formula  space group  case  functional  remark  result
Mn2S3  R-3c  at 6 GPa  r2SCAN  -  DOS within ~0.2 eV of E<sub>F</sub> 0.410 states/eV per atom; largest on-site spin moment 2.598 μ_B
Ag<sub>2</sub>In<sub>3</sub>Sn  C2/m  -  rSCAN  -  DOS within ~0.2 eV of E<sub>F</sub> 0.398 states/eV per atom
MoTa2Se3Te3  P3m1  on the lattice of MoPt2Se3Te3  rev-vdW-DF2  -  DOS within ~0.2 eV of E<sub>F</sub> 0.742 states/eV per atom
Ti2SiSbTe2  P-4m2  -  LDA  -  DOS within ~0.2 eV of E<sub>F</sub> 0.411 states/eV per atom
Al<sub>4</sub>Ru<sub>2</sub>CoCu  Amm2  keeping the Ti<sub>4</sub>Ru<sub>2</sub>CoCu lattice  PBEsol  -  DOS within ~0.2 eV of E<sub>F</sub> 0.327 states/eV per atom; spin polarization around the Fermi energy 6.03 %; largest on-site spin moment 0.237 μ_B
CrPt<sub>6</sub>Mn  P4/mmm  -  rSCAN  -  DOS within ~0.2 eV of E<sub>F</sub> 0.994 states/eV per atom; spin polarization around the Fermi energy 41.08 %; largest on-site spin moment 3.919 μ_B
HfTiP  P-62m  ε_[11-20] = -0.5%, uniaxial  rMS-RPBEl  -  DOS within ~0.2 eV of E<sub>F</sub> 0.846 states/eV per atom; strain energy 0.303 meV per atom; uniaxial stress (tension positive) -1.227 GPa
YPt<sub>2</sub>Zn<sub>3</sub>  P6/mmm  -  r2SCAN  doubtful  DOS within ~0.2 eV of E<sub>F</sub> 0.443 states/eV per atom